First-principles data

| crystal | symmetry | functional | mixing enthalpy with respect to F-43m TiNiGe and F-43m ZrNiGe [meV/atom] |
|---|---|---|---|
| ZrTiNi2Ge2 | P-4m2 | LDA | 20.66 |